RuAl2 [Fddd], (001) surface, 4.4 Å film by DFT-LDA (remark: doubtful: it includes the strain energy of another functional's geometry) → surface energy 2.27 J/m²
tetragonal SnIn4Te5 [I4/mmm], (100) facet, 8.8 Å thick film by WC (remark: doubtful: it includes the strain energy of another functional's geometry) → surface energy 0.35 J/m²
Ni5As [C2/m], (110) surface, 8.1 Å film by r²SCAN → surface energy 1.72 J/m²
orthorhombic Hg2Cd2MgS5 [Imm2], (100) facet, 8.2 Å thick film by PBEsol+D3 (remark: doubtful: it includes the strain energy of another functional's geometry) → surface energy 0.59 J/m²
trigonal FeRaLiF6 [P312], (11-20) facet, 5.3 Å thick film by GGA-PBEsol → surface energy 0.36 J/m²
La2STe2 [Cmc21], (010) surface, 8.8 Å film by HSE → surface energy 0.72 J/m²
hexagonal Pt [P63/mmc], (0001) facet, 11.5 Å thick film by MEAM (force field) → surface energy 1.65 J/m² [measured: Pt (Fm-3m): mean surface energy = 2.28 J/m² (solid at melting point)]
tetragonal MoTa4C4 [I4/m], (100) facet, 6.9 Å thick film by HSE (remark: doubtful: it includes the strain energy of another functional's geometry) → surface energy 2.85 J/m²
rhombohedral ZrMgO3 [R-3], (11-20) facet, 5.3 Å thick film by GGA-PBEsol → surface energy 1.12 J/m²
RhPt4Al5 [P4/m], (101) surface, 8.5 Å film by r²SCAN → surface energy 1.61 J/m²
SrSn5Te6 [C2/m], (010) surface, 6.7 Å film by r²SCAN → surface energy 0.49 J/m²
orthorhombic Cu3InO2 [Cmce], (110) facet, 6.9 Å thick film by GGA-PBEsol → surface energy 0.57 J/m²